Calculated properties

Compound & Space group & Case & Method & Remark & Result \\
\hline
TiTa2VC2 & Pm & - & r2SCAN & - & electron-phonon coupling constant λ 0.219; electrons' mean free path at 300 K 9.245 nm \\
SnPbSc₂O₆ & R3 & +3% biaxial strain in the (0001) plane, other dimensions held & r2SCAN & - & lowest optical phonon at the zone centre (negative if imaginary) 68.08 cm⁻¹ \\
CuAuMg₂ & P4/mmm & - & r2SCAN & - & volume 16.4 Å³ per atom \\
Pt₃W & Pm-3m & on the lattice of WNi3 & PBEsol & - & lowest optical phonon at the zone centre (negative if imaginary) 202.0 cm⁻¹ \\
GaIn₃TeSe₂S & Pm & - & PBEsol & doubtful: it relaxed to a cell whose proportions differ from the given one's by over 8% & longitudinal speed of sound in a polycrystal 3.218 km/s; transverse speed of sound in a polycrystal 1.865 km/s; elastic Debye temperature 209.7 K \\
Pd3Cu & I4/mmm & - & PBEsol & - & resistivity times mean free path, ρλ (along c) 9.325 10⁻¹⁶ Ω m² \\
Cd₂Zn₂SSe₂Te & P1 & - & PBEsol & - & mean electron effective mass 0.08 electron masses \\
Sn₄S₅ & I4/m & - & PET-OMAD-S (machine-learned potential) & - & formation energy -0.44 eV per atom \\